Calculated properties

AlGaP<sub>2</sub>Te<sub>4</sub>Se<sub>4</sub> (No. 1) by DFT (r2SCAN) → bulk modulus B<sub>0</sub> 18 GPa
TlI3 (Pnma), (001) surface, 9.6 Å film by HSE12s → ionization potential (IP) 6.85 eV
Ce2Pd2Cd (P4/mbm), (100) surface, 3.8 Å film by PBEsol+SOC → mean density of states in a window of roughly ±0.2 eV centred on E<sub>F</sub> 3.505 states/eV per atom, largest single-site spin moment (m<sub>max</sub>) 0.956 Bohr magnetons, maximum absolute local orbital moment 0.824 Bohr magnetons
Y4ScAu5 (P4/mmm), (110) surface, 9.9 Å film by DFT-PBEsol (remark: doubtful) → mean density of states in a window of roughly ±0.2 eV centred on E<sub>F</sub> 0.930 states/eV per atom
Hf2VS6 (R-3) by r2SCAN+D3(BJ) → average volume per atom 20.7 Å^3/atom
Sc<sub>2</sub>RuZn<sub>4</sub> (No. 129) by PET-OMat-S (machine-learned potential) (remark: without LO-TO splitting) → top zone-centre optical mode 275 cm^-1
IrAsTe, (010)-cut slab, t ≈ 12 Å, outermost Te atoms replaced with Se by HISS → computed lowest direct bandgap 1.820 eV
MoVS3Se (Cm) by HSE06+D3(BJ) (remark: doubtful: it includes the strain energy of another functional's geometry) → formation energy from the elements -0.95 eV/atom
LaAgSeTe (No. 166) by DFT (r2SCAN) → formation energy from the elements -1.39 eV/atom
Al<sub>4</sub>Zr<sub>2</sub>C<sub>5</sub> (No. 166), As dopant on an Al site (site 2 of 2), 1 out of 12 by DFT (r2SCAN) → energy of substitution 2.17 eV
Rb3K3Cd6As4P2 (C2/m) by DFT (r2SCAN) → electron effective mass 0.04 m_0
TiAl2Cl8 (C2/c), Ta substituting for Ti, 1 in 4 by optPBE-vdW → cell spin magnetic moment 8.996 Bohr magnetons, largest single-site spin moment (m<sub>max</sub>) 1.917 Bohr magnetons